Calculated properties

Within r²SCAN+D3(BJ), H2Zn2O3 (#164) is found to have a volume per atom of 8.5 Å3/atom.